Relaxed structures from a DFT study of F on O's site in HfSiO4 (I41/amd)

They can include metastable forms and reference structures, such as a clean host or a free molecule. Learned potentials proposed many of the starting structures, and made any amorphous part.

A periodic cell (FHf30O119Si30, charge -1), relaxed in HSE06:
180
Lattice="9.8718 3.2906 8.9562 3.2906 -9.8718 -8.9562 -3.2906 9.8718 -8.9562" pbc="T T T"
O 0.006 0.436 -16.75
Si 0.001 1.648 -15.671
O 1.228 -1.651 -15.262
O 1.217 1.645 -14.597
Hf 3.294 1.639 -14.177
O 3.301 -0.436 -13.773
O -0.009 3.722 -13.109
Si 3.314 -1.646 -12.696
Hf -0.003 1.647 -12.691
O 2.084 -4.933 -12.269
O 2.08 1.655 -12.271
O 4.5 1.663 -12.262
O 2.091 -1.645 -11.624
O 4.509 -1.615 -11.603
Si 3.286 -4.926 -11.181
Si 3.286 1.652 -11.183
Hf -0.006 4.932 -11.203
O 0.014 0.434 -10.778
O 6.571 0.442 -10.758
O -0.012 2.852 -10.783
O 6.591 2.863 -10.775
O 3.282 -6.141 -10.107
O 3.285 -3.712 -10.108
O 3.286 0.446 -10.114
O 3.287 2.863 -10.103
Hf 3.29 -8.222 -9.697
Hf 3.293 -1.611 -9.697
Si 0.005 1.646 -9.7
Si 6.579 1.653 -9.689
Hf 3.285 4.943 -9.696
O 1.211 -1.639 -9.292
O 5.367 -1.646 -9.282
O -1.225 4.946 -9.292
O 1.183 4.912 -9.32
O 5.394 4.919 -9.317
O 5.366 -4.945 -8.609
O 7.799 1.644 -8.622
O 1.211 1.665 -8.617
O 5.37 1.676 -8.61
O -1.211 8.214 -8.635
Hf 3.28 -4.923 -8.204
Si 6.581 -1.645 -8.214
Hf 3.291 1.768 -8.171
Si -0.005 4.922 -8.219
Si 6.582 4.928 -8.214
O 3.288 6.156 -8.014
O 3.296 -7.012 -7.791
O 3.281 -2.836 -7.798
O 3.286 -0.394 -7.793
O 3.29 3.835 -7.756
O 6.581 -2.858 -7.137
O 6.581 -0.43 -7.139
O -0.046 3.707 -7.148
O 6.625 3.714 -7.144
O 0.035 6.131 -7.139
O 6.544 6.137 -7.136
Hf 6.575 -4.939 -6.711
Si 3.283 -1.614 -6.731
Hf 0.001 1.647 -6.714
Hf 6.587 1.654 -6.712
Hf 0.043 8.217 -6.732
Si 3.291 5.182 -6.618
O 2.082 8.164 -6.363
O 4.5 8.164 -6.363
O 2.064 -4.946 -6.308
O 4.492 -4.931 -6.301
O 8.674 1.643 -6.307
O 2.076 1.667 -6.286
O 4.506 1.668 -6.284
O 4.497 -1.64 -5.656
O 8.662 -1.643 -5.657
O 2.073 -1.638 -5.648
O 2.032 4.706 -5.597
O 4.55 4.708 -5.597
O 8.664 4.939 -5.638
Si 3.291 7.275 -5.648
Si 3.274 -4.939 -5.231
Hf 6.58 -1.64 -5.245
Si 9.889 1.649 -5.233
Si 3.291 1.653 -5.214
Hf 0.028 4.911 -5.217
Hf 6.558 4.913 -5.218
O 6.579 -6.145 -4.818
O 6.577 -3.72 -4.814
O -0.002 0.42 -4.804
O 6.584 0.434 -4.815
O -0.037 2.837 -4.802
O 6.623 2.844 -4.805
O 0.043 7.005 -4.808
O 6.54 7.002 -4.807
O 3.276 -3.725 -4.16
O 9.877 -3.715 -4.154
O 3.287 0.42 -4.16
O 9.881 0.44 -4.155
O 9.883 2.86 -4.153
O 3.29 2.813 -4.084
F 3.29 9.52 -4.052
O 3.291 7.042 -4.028
Hf 3.284 -1.649 -3.753
Hf 9.884 -1.636 -3.751
Si 6.577 -4.934 -3.736
Si -0.009 1.631 -3.725
Si 6.594 1.638 -3.729
Hf 3.291 4.883 -3.704
Si 6.559 8.223 -3.742
O 5.365 -1.616 -3.354
O 7.8 -1.611 -3.355
O 1.204 -1.653 -3.324
O 1.217 4.93 -3.282
O 5.368 4.925 -3.282
O 7.796 4.929 -3.306
O 5.356 -4.942 -2.677
O 7.798 -4.94 -2.676
O 5.379 1.647 -2.655
O 7.805 1.645 -2.654
O 7.78 8.216 -2.669
O 1.205 1.641 -2.649
O 5.363 8.254 -2.649
Si 6.583 -1.619 -2.289
Hf 9.866 -4.923 -2.235
Hf 3.291 1.631 -2.236
Hf 9.886 1.651 -2.247
Si 6.59 4.936 -2.227
Hf 3.288 8.221 -2.244
O 3.283 -2.86 -1.845
O 9.877 -2.846 -1.842
O 3.27 -0.439 -1.844
O 9.894 -0.424 -1.843
O 3.289 3.717 -1.802
O 3.292 6.146 -1.786
O 6.582 -2.838 -1.25
O 6.582 -0.41 -1.204
O 6.585 6.148 -1.153
O 6.585 10.308 -1.162
O 6.59 3.725 -1.146
Si 3.277 -1.65 -0.768
Si 9.885 -1.634 -0.768
Hf 6.579 8.229 -0.753
Hf 6.587 1.655 -0.742
Si 3.289 4.931 -0.727
O 11.094 -4.918 -0.326
O 2.081 1.64 -0.327
O 4.504 1.641 -0.334
O 8.664 1.65 -0.336
O 4.505 8.224 -0.327
O 4.499 -1.624 0.284
O 8.662 -1.616 0.284
O 11.081 -1.65 0.324
O 4.503 4.922 0.347
O 8.66 4.919 0.328
Hf 6.581 -1.621 0.661
Si 3.295 1.641 0.747
Si 9.872 1.649 0.743
Hf 6.589 11.516 0.749
Hf 6.584 4.93 0.756
O 6.582 0.442 1.139
O 6.578 2.851 1.183
O 6.586 7.011 1.161
O 6.585 9.437 1.154
O 3.301 0.43 1.821
O 9.866 0.435 1.816
O 3.296 2.851 1.826
O 9.869 2.857 1.823
Hf 9.829 -1.652 2.223
Si 6.58 1.622 2.25
Si 6.589 8.226 2.232
O 5.367 4.941 2.661
O 7.789 4.929 2.652
O 5.372 1.631 3.333
O 7.788 1.631 3.33
O 7.795 8.233 3.313
Hf 9.866 1.635 3.728
Si 6.581 4.944 3.731
O 9.862 -0.44 4.135
O 6.585 3.735 4.811
Hf 6.578 1.681 5.25
O 8.656 1.647 5.648
O 8.656 4.925 6.311
Si 9.872 1.646 6.718
O 9.877 2.858 7.795

A periodic cell (FHf30O119Si30, charge +1), relaxed in HSE06:
180
Lattice="9.8718 3.2906 8.9562 3.2906 -9.8718 -8.9562 -3.2906 9.8718 -8.9562" pbc="T T T"
O -0.007 0.434 -16.755
Si -0.004 1.644 -15.675
O 1.204 -1.641 -15.261
O 1.209 1.644 -14.598
Hf 3.28 1.643 -14.183
O 3.306 -0.435 -13.766
O -0.003 3.724 -13.1
Si 3.307 -1.644 -12.685
Hf -0.002 1.648 -12.686
O 2.085 -4.928 -12.273
O 2.085 1.643 -12.278
O 4.514 1.644 -12.274
O 2.099 -1.646 -11.604
O 4.544 -1.619 -11.627
Si 3.296 -4.932 -11.195
Si 3.295 1.642 -11.198
Hf -0.004 4.933 -11.198
O 6.579 0.42 -10.859
O 0.003 0.436 -10.781
O -0.001 2.858 -10.78
O 6.578 2.859 -10.788
O 3.292 -6.143 -10.117
O 3.308 -3.717 -10.121
O 3.293 0.429 -10.123
O 3.295 2.854 -10.121
Hf 3.293 -8.224 -9.703
Hf 3.274 -1.644 -9.695
Si 0.001 1.647 -9.702
Si 6.577 1.613 -9.736
Hf 3.288 4.931 -9.706
O 5.375 -1.662 -9.269
O 1.209 -1.643 -9.285
O -1.211 4.933 -9.287
O 1.212 4.937 -9.288
O 5.37 4.947 -9.287
O 5.37 1.613 -8.654
O 7.786 1.614 -8.654
O 5.372 -4.958 -8.616
O 1.214 1.644 -8.626
O -1.219 8.223 -8.627
Hf 3.297 -4.939 -8.21
Si 6.58 -1.656 -8.177
Hf 3.291 1.641 -8.217
Si 0.002 4.935 -8.21
Si 6.581 4.938 -8.208
O 3.288 -7.015 -7.796
O 3.289 -2.859 -7.795
O 3.291 -0.439 -7.798
O 3.295 3.723 -7.797
O 3.29 6.152 -7.796
O 6.582 -2.87 -7.116
O 6.579 -0.438 -7.121
O 0.006 3.726 -7.13
O 6.576 3.72 -7.14
O -0.004 6.148 -7.133
O 6.586 6.148 -7.13
Hf 6.581 -4.947 -6.704
Si 3.292 -1.649 -6.716
Hf 0.005 1.648 -6.718
Hf 6.578 1.644 -6.727
Si 3.292 4.934 -6.723
Hf -0.028 8.221 -6.722
O 2.082 -4.937 -6.3
O 4.504 -4.939 -6.297
O 2.081 1.64 -6.305
O 4.503 1.642 -6.313
O 8.654 1.651 -6.312
O 2.065 8.195 -6.308
O 4.512 8.194 -6.307
O 2.078 -1.648 -5.641
O 4.502 -1.649 -5.639
O 8.66 -1.637 -5.64
O 8.658 4.937 -5.64
O 2.086 4.951 -5.636
O 4.498 4.952 -5.636
Si 3.288 8.09 -5.301
Si 3.293 -4.938 -5.222
Hf 6.581 -1.645 -5.213
Si 3.294 1.636 -5.232
Si 9.862 1.654 -5.23
Hf -0.002 4.936 -5.224
Hf 6.585 4.936 -5.223
O 6.589 -6.151 -4.805
O 6.582 -3.726 -4.801
O -0.008 0.436 -4.808
O 6.58 0.437 -4.811
O 0.006 2.86 -4.808
O 6.575 2.86 -4.814
O 0.008 7.016 -4.806
O 6.571 7.017 -4.804
F 3.289 9.439 -4.318
O 3.294 2.85 -4.155
O 3.285 -3.727 -4.144
O 9.874 -3.696 -4.141
O 3.294 0.429 -4.15
O 9.869 0.446 -4.15
O 9.87 2.863 -4.15
O 3.289 7.047 -4.101
Si 6.583 -4.938 -3.726
Hf 3.287 -1.651 -3.733
Hf 9.876 -1.623 -3.732
Si -0.001 1.648 -3.731
Si 6.58 1.649 -3.735
Hf 3.291 4.899 -3.731
Si 6.562 8.23 -3.729
O 1.201 -1.647 -3.324
O 5.367 -1.645 -3.317
O 7.795 -1.638 -3.317
O 1.221 4.937 -3.314
O 5.363 4.938 -3.313
O 7.788 4.939 -3.316
O 5.37 -4.94 -2.651
O 7.797 -4.936 -2.65
O 1.211 1.644 -2.654
O 5.37 1.647 -2.654
O 7.792 1.652 -2.656
O 5.325 8.255 -2.671
O 7.769 8.226 -2.647
Hf 9.873 -4.896 -2.217
Si 6.581 -1.643 -2.246
Hf 3.291 1.626 -2.239
Hf 9.872 1.655 -2.244
Si 6.578 4.941 -2.238
Hf 3.289 8.156 -2.127
O 3.283 -2.862 -1.826
O 9.875 -2.839 -1.819
O 3.284 -0.442 -1.827
O 9.877 -0.42 -1.825
O 3.292 3.705 -1.827
O 3.292 6.118 -1.799
O 6.583 -2.854 -1.166
O 6.58 -0.433 -1.164
O 6.581 3.73 -1.159
O 6.566 6.156 -1.163
O 6.574 10.304 -1.169
Hf 6.581 1.653 -0.751
Si 3.283 -1.652 -0.748
Si 9.876 -1.627 -0.744
Si 3.294 4.896 -0.73
Hf 6.595 8.232 -0.739
O 11.081 -4.929 -0.333
O 2.081 1.638 -0.329
O 4.504 1.637 -0.33
O 8.657 1.647 -0.333
O 4.495 8.211 -0.312
O 4.496 -1.647 0.327
O 8.663 -1.635 0.331
O 11.088 -1.634 0.333
O 4.506 4.914 0.341
O 8.661 4.938 0.331
Hf 6.579 -1.645 0.705
Si 3.293 1.637 0.747
Si 9.866 1.647 0.746
Hf 6.585 4.939 0.746
Hf 6.57 11.52 0.736
O 6.58 0.423 1.173
O 6.582 2.855 1.165
O 6.584 7.019 1.163
O 6.58 9.44 1.156
O 3.295 0.427 1.826
O 9.864 0.436 1.826
O 3.296 2.847 1.829
O 9.865 2.857 1.826
Hf 9.895 -1.646 2.236
Si 6.58 1.644 2.238
Si 6.581 8.233 2.24
O 5.372 4.95 2.659
O 7.796 4.952 2.656
O 5.379 1.648 3.334
O 7.78 1.649 3.334
O 7.794 8.237 3.316
Hf 9.878 1.65 3.728
Si 6.585 4.984 3.725
O 9.853 -0.433 4.145
O 6.583 3.772 4.815
Hf 6.579 1.788 5.218
O 8.645 1.647 5.636
O 8.657 4.942 6.302
Si 9.863 1.646 6.712
O 9.864 2.857 7.79

A periodic cell (FHf30O119Si30, charge +1), relaxed in HSE06:
180
Lattice="9.8718 3.2906 8.9562 3.2906 -9.8718 -8.9562 -3.2906 9.8718 -8.9562" pbc="T T T"
O -0.006 0.43 -16.757
Si -0.003 1.641 -15.678
O 1.205 -1.645 -15.263
O 1.21 1.64 -14.601
Hf 3.281 1.639 -14.186
O 3.307 -0.439 -13.769
O -0.002 3.72 -13.103
Si 3.308 -1.648 -12.688
Hf -0.001 1.644 -12.689
O 2.086 -4.932 -12.275
O 2.087 1.639 -12.281
O 4.515 1.64 -12.277
O 2.1 -1.65 -11.606
O 4.545 -1.623 -11.63
Si 3.297 -4.936 -11.197
Si 3.296 1.639 -11.201
Hf -0.002 4.929 -11.2
O 6.58 0.416 -10.861
O 0.004 0.433 -10.784
O 0 2.854 -10.783
O 6.58 2.855 -10.79
O 3.293 -6.147 -10.119
O 3.31 -3.721 -10.123
O 3.294 0.425 -10.126
O 3.296 2.85 -10.123
Hf 3.294 -8.228 -9.706
Hf 3.275 -1.647 -9.697
Si 0.002 1.643 -9.705
Si 6.579 1.609 -9.739
Hf 3.289 4.927 -9.708
O 5.376 -1.666 -9.271
O 1.21 -1.646 -9.288
O -1.21 4.93 -9.29
O 1.213 4.933 -9.291
O 5.371 4.943 -9.289
O 5.371 1.609 -8.656
O 7.787 1.61 -8.656
O 5.374 -4.962 -8.618
O 1.215 1.64 -8.629
O -1.218 8.219 -8.63
Hf 3.298 -4.942 -8.212
Si 6.581 -1.66 -8.179
Hf 3.293 1.637 -8.219
Si 0.004 4.931 -8.212
Si 6.582 4.934 -8.21
O 3.29 -7.019 -7.798
O 3.29 -2.863 -7.797
O 3.292 -0.443 -7.801
O 3.296 3.719 -7.799
O 3.291 6.148 -7.798
O 6.583 -2.873 -7.118
O 6.58 -0.442 -7.124
O 0.007 3.722 -7.133
O 6.577 3.716 -7.143
O -0.003 6.144 -7.135
O 6.587 6.144 -7.132
Hf 6.583 -4.95 -6.707
Si 3.293 -1.652 -6.719
Hf 0.006 1.644 -6.72
Hf 6.579 1.64 -6.729
Si 3.293 4.93 -6.725
Hf -0.027 8.217 -6.725
O 2.083 -4.941 -6.302
O 4.505 -4.943 -6.3
O 2.082 1.636 -6.307
O 4.504 1.638 -6.316
O 8.655 1.647 -6.315
O 2.066 8.191 -6.31
O 4.514 8.19 -6.309
O 2.079 -1.651 -5.644
O 4.503 -1.653 -5.641
O 8.662 -1.641 -5.643
O 2.087 4.947 -5.638
O 4.499 4.948 -5.638
O 8.659 4.933 -5.642
Si 3.29 8.086 -5.304
Si 3.294 -4.942 -5.224
Hf 6.583 -1.649 -5.215
Si 3.295 1.632 -5.234
Si 9.863 1.65 -5.232
Hf -0.001 4.933 -5.227
Hf 6.586 4.932 -5.226
O 6.591 -6.154 -4.807
O 6.584 -3.73 -4.803
O -0.006 0.432 -4.81
O 6.582 0.433 -4.813
O 0.007 2.856 -4.81
O 6.577 2.856 -4.816
O 0.009 7.012 -4.808
O 6.572 7.013 -4.806
F 3.29 9.435 -4.321
O 3.295 0.425 -4.152
O 9.87 0.442 -4.152
O 3.295 2.847 -4.158
O 9.872 2.859 -4.152
O 3.286 -3.731 -4.147
O 9.875 -3.7 -4.143
O 3.29 7.043 -4.103
Si 6.584 -4.941 -3.729
Hf 3.288 -1.654 -3.735
Hf 9.877 -1.627 -3.734
Si 0.001 1.645 -3.733
Si 6.581 1.645 -3.737
Hf 3.293 4.895 -3.733
Si 6.563 8.226 -3.731
O 1.202 -1.65 -3.326
O 5.369 -1.649 -3.319
O 7.796 -1.642 -3.319
O 1.222 4.933 -3.316
O 5.364 4.934 -3.316
O 7.79 4.936 -3.319
O 5.371 -4.944 -2.653
O 7.798 -4.94 -2.653
O 1.213 1.64 -2.656
O 5.371 1.643 -2.657
O 7.793 1.648 -2.658
O 5.326 8.251 -2.674
O 7.77 8.222 -2.65
Hf 9.875 -4.9 -2.22
Si 6.582 -1.646 -2.248
Hf 3.292 1.622 -2.242
Hf 9.873 1.651 -2.247
Si 6.579 4.937 -2.241
Hf 3.29 8.152 -2.129
O 3.284 -2.866 -1.828
O 9.876 -2.843 -1.821
O 3.285 -0.446 -1.829
O 9.879 -0.424 -1.827
O 3.293 3.701 -1.829
O 3.294 6.114 -1.801
O 6.584 -2.858 -1.169
O 6.581 -0.437 -1.166
O 6.583 3.726 -1.162
O 6.567 6.152 -1.166
O 6.575 10.3 -1.172
Si 3.285 -1.656 -0.751
Hf 6.582 1.649 -0.754
Si 9.877 -1.631 -0.746
Si 3.295 4.892 -0.732
Hf 6.596 8.228 -0.742
O 11.082 -4.933 -0.335
O 2.082 1.634 -0.331
O 4.506 1.633 -0.332
O 8.658 1.644 -0.336
O 4.496 8.208 -0.315
O 4.497 -1.651 0.325
O 8.664 -1.639 0.328
O 11.089 -1.638 0.33
O 4.507 4.91 0.339
O 8.662 4.935 0.328
Hf 6.58 -1.649 0.703
Si 3.294 1.633 0.745
Si 9.867 1.643 0.744
Hf 6.586 4.935 0.744
Hf 6.572 11.516 0.734
O 6.582 0.419 1.171
O 6.583 2.852 1.162
O 6.585 7.016 1.16
O 6.582 9.436 1.153
O 3.297 0.423 1.824
O 9.865 0.432 1.823
O 3.297 2.843 1.827
O 9.867 2.853 1.824
Hf 9.896 -1.649 2.234
Si 6.581 1.64 2.235
Si 6.583 8.229 2.237
O 5.373 4.946 2.657
O 7.797 4.948 2.654
O 5.38 1.645 3.332
O 7.782 1.646 3.331
O 7.795 8.234 3.314
Hf 9.879 1.646 3.726
Si 6.586 4.98 3.723
O 9.854 -0.436 4.143
O 6.584 3.768 4.812
Hf 6.58 1.784 5.216
O 8.646 1.644 5.634
O 8.658 4.938 6.299
Si 9.864 1.642 6.71
O 9.865 2.853 7.787
